transition-state theory on r2SCAN+rVV10 run on otherwise H-covered Si(001)-(2×1) with SB steps (rebonded), reaction SiHCl3(g) → SiHCl2* + Cl* (dissociative adsorption) at the two atoms of the upper terrace's last dimer (bare Si and bare Si), 4.73 nm² cell (remark: this method missed its lab check on barriers; a bare dimer is flat rather than buckled in some state) finished: log10 of the rate of crossing the barrier in s⁻¹ (from the gas at 1 Torr, per free site, 400 °C) = 1.2, log10 of the rate of crossing the barrier in s⁻¹ (from the gas at 1 Torr, per free site, 600 °C) = 1.2, log10 of the rate of crossing the barrier in s⁻¹ (from the gas at 1 Torr, per free site, 800 °C) = 1.3, log10 of the rate of crossing the barrier in s⁻¹ (from the gas at 1 Torr, per free site, 1000 °C) = 1.4, log10 of the rate constant of crossing the barrier in s⁻¹ (from the adsorbed state, 400 °C) = 9.7, log10 of the rate constant of crossing the barrier in s⁻¹ (from the adsorbed state, 600 °C) = 10.1